Sr3Fe2O5 in Cmmm
functional: r²SCAN+U
distance to the convex hull: 88 meV atom⁻¹
density: 5.32 g/cc

CrN2 in P-6m2
functional: r²SCAN
Kurtz–Perry effective second-harmonic generation coefficient d_KP: 35.1 pm/V
largest nonlinear optical coefficient d with fundamental and second harmonic polarised in the same direction: 50.9 pm/V
nonlinear optical Miller delta δ_M: 0.005 pm/V

SrCaS2 in R-3m
functional: r²SCAN and r²SCAN+rVV10
ε_∞: 4.46
phonon contribution to the static permittivity: 5.96
refractive index: 2.11
optical birefringence: 0.001
sub-bandgap reflectance: 0.128
α_el: 12.8 Å³ per formula unit

Si in I-43m
functional: r²SCAN
elastic tensor component C11: 159 GPa
elastic tensor component C12: 50.4 GPa
elastic tensor component C44: 49.5 GPa